one Ag atom on free-standing monolayer 1H-MoSe2 with a vacancy of one Mo and three of its Se neighbours (cut from the upper face), at its deepest site
functional: r2SCAN+rVV10
height above the sheet's mid-plane: -0.28 Å
Bader charge of Ag: 0.15 e
Hirshfeld moment of Ag: 0.04 μB
net spin moment: 1 μB
shortest Ag-Se distance: 2.47 Å
shortest Ag-Mo distance: 3.13 Å

Ni adatom on free-standing 1T-phase PtSe2 monolayer with a single Pt monovacancy, as adsorbed, bottom-side approach
functional: r2SCAN+rVV10
remark: this method missed its lab check
height above the sheet's mid-plane: -1.23 Å

one Mn atom on free-standing monolayer 1T-PtSe2 with one Pt vacancy, where it lands from above
functional: r2SCAN+rVV10
remark: this method missed its lab check; the atom pulls one of the sheet's from its place
height above the sheet's mid-plane: 0.12 Å

single Hf atom on freestanding 1H-MoS2 monolayer with two adjacent S vacancies in the top S layer, at the global minimum of the potential energy surface
functional: r2SCAN+rVV10
height above the sheet's mid-plane: 2.05 Å
Bader charge of Hf: 1.59 e
Hirshfeld moment of Hf: 0.00 μB
net spin moment: 0 μB
shortest Hf-S distance: 2.44 Å
shortest Hf-Mo distance: 2.62 Å

one Ca atom on unsupported monolayer h-BN with one missing N atom, at its adsorption site for approach from above
functional: r2SCAN+rVV10
remark: this method missed its lab check
height above the sheet's mid-plane: 2.29 Å

single Cu atom on freestanding 1H-WSe2 monolayer with two adjacent Se vacancies in the top Se layer, at the first-order saddle point of the penetration path
functional: r2SCAN+rVV10
height above the sheet's mid-plane: -0.44 Å
Bader charge of Cu: -0.02 e
Hirshfeld moment of Cu: 0.09 μB
net spin moment: 1 μB
shortest Cu-Se distance: 2.28 Å
shortest Cu-W distance: 2.37 Å

one Fe atom on free-standing monolayer 1H-MoTe2 with one Te vacancy in the upper face, at the transition state for passing through
functional: r2SCAN+rVV10
height above the sheet's mid-plane: -2.34 Å
Bader charge of Fe: 0.41 e
Hirshfeld moment of Fe: 2.66 μB
net spin moment: 2 μB
shortest Fe-Te distance: 2.35 Å
shortest Fe-Mo distance: 2.96 Å

one Sc atom on unsupported monolayer h-BN with one missing N atom, at the first-order saddle point of the penetration path
functional: r2SCAN+rVV10
height above the sheet's mid-plane: 0.17 Å
Bader charge of Sc: 1.61 e
Hirshfeld moment of Sc: 0.56 μB
net spin moment: 2 μB
shortest Sc-N distance: 1.96 Å
shortest Sc-B distance: 2.27 Å

one Mn atom on a free-standing 1H-WSe2 sheet with an O impurity on one Se site of the upper surface, at its adsorption site for approach from above
functional: r2SCAN+rVV10
remark: this method missed its lab check
height above the sheet's mid-plane: 3.00 Å

one In atom on unsupported monolayer h-BN with one missing N atom, at its adsorption site for approach from above
functional: r2SCAN+rVV10
remark: this method missed its lab check
height above the sheet's mid-plane: 2.53 Å

single Cr atom on freestanding 1T-HfSe2 monolayer with one Se vacancy in the top Se layer, at the first-order saddle point of the penetration path
functional: r2SCAN+rVV10
height above the sheet's mid-plane: 0.34 Å
Bader charge of Cr: 0.38 e
Hirshfeld moment of Cr: 4.45 μB
net spin moment: 6 μB
shortest Cr-Se distance: 2.70 Å
shortest Cr-Hf distance: 2.72 Å

one Ta atom on free-standing monolayer 1H-WSe2 with O in place of one Se of the upper face, at the transition state for passing through
functional: r2SCAN+rVV10
remark: the highest hop lies on one face, not in the crossing
height above the sheet's mid-plane: -3.67 Å
Bader charge of Ta: 0.56 e
Hirshfeld moment of Ta: 3.63 μB
net spin moment: 5 μB
shortest Ta-Se distance: 2.55 Å
deformation energy of the sheet: 0.09 eV

one Cu atom on free-standing monolayer GaSe with one Se vacancy in the upper face, at the transition state for passing through
functional: r2SCAN+rVV10
height above the sheet's mid-plane: -2.86 Å
Bader charge of Cu: 0.35 e
Hirshfeld moment of Cu: 0.00 μB
net spin moment: 1 μB
shortest Cu-Se distance: 2.22 Å
shortest Cu-Ga distance: 2.42 Å

single Al atom on freestanding 1T-PtS2 monolayer with one S vacancy in the top S layer, at its adsorption site for approach from above
functional: r2SCAN+rVV10
remark: this method missed its lab check
height above the sheet's mid-plane: 0.96 Å

single Pt atom on freestanding 1H-WSe2 monolayer with two adjacent Se vacancies in the top Se layer, at its adsorption site for approach from above
functional: r2SCAN+rVV10
remark: this method missed its lab check
height above the sheet's mid-plane: 1.73 Å

one Sb atom on free-standing monolayer InSe with one Se vacancy in the upper face, where it lands from above
functional: r2SCAN+rVV10
remark: this method missed its lab check
height above the sheet's mid-plane: 2.57 Å

one cobalt atom on an unsupported GaS monolayer with one sulfur vacancy on the upper side, at the first-order saddle point of the penetration path
functional: r2SCAN+rVV10
height above the sheet's mid-plane: -1.47 Å
Bader charge of Co: 0.30 e
Hirshfeld moment of Co: 1.16 μB
net spin moment: 1 μB
shortest Co-Ga distance: 2.29 Å
shortest Co-S distance: 2.30 Å

one copper atom on an unsupported 1H-phase WS2 monolayer with one sulfur vacancy on the upper side, as adsorbed, bottom-side approach
functional: r2SCAN+rVV10
remark: this method missed its lab check
height above the sheet's mid-plane: -2.71 Å

one zinc atom on an unsupported 1H-phase MoS2 monolayer with one sulfur vacancy on the upper side, as adsorbed, bottom-side approach
functional: r2SCAN+rVV10
remark: this method missed its lab check
height above the sheet's mid-plane: -4.12 Å